Computed values

| compound | symmetry | system | method | remark | result |
|---|---|---|---|---|---|
| wurtzite AlN | #186 | (Si_Al + V_N) complex, charge -3, spin 1/2, about Cs symmetry, nucleus: Al with 3 N at 1.91 to 1.93 Å and 1 Si at 2.35 Å, 2.35 Å from the atom with the most spin | DD-PBE0 on HSE06 geometries | - | quadrupole coupling eQVzz/h of ²⁷Al -6.22 MHz; net spin on the atom (in its Voronoi cell) 0.029 electrons |
| corundum (Al2O3) | - | Co_i defect, charge +2, spin 3/2, about Ci symmetry, nucleus: Al with 6 O at 1.81 to 2.08 Å, 2.84 Å from the atom with the most spin, mean of 2 alike | DD-PBE0 on HSE06 geometries | - | quadrupole coupling eQVzz/h of ²⁷Al -2.68 MHz; net spin on the atom (in its Voronoi cell) -0.001 electrons |
| rutile GeO2 | - | (Al_Ge + Al_Ge) complex, charge -1, spin 1/2, about Cs symmetry, nucleus: Al with 6 O at 1.84 to 2.01 Å, part of the defect, 2.01 Å from the atom with the most spin | PBEsol on HSE06 geometries | - | quadrupole coupling eQVzz/h of ²⁷Al -3.89 MHz; net spin on the atom (in its Voronoi cell) -0.005 electrons |
| cubic diamond (C) | - | (Al_C + B_C) complex, charge +1, spin 1/2, about Cs symmetry, nucleus: Al with 3 C at 1.80 to 1.84 Å and 1 B at 1.92 Å, part of the defect, 1.84 Å from the atom with the most spin | HSE06 | probably depends on the cell's size; the sign means little, as η is near 1 | quadrupole coupling eQVzz/h of ²⁷Al 24.2 MHz; field-gradient asymmetry η 0.96 |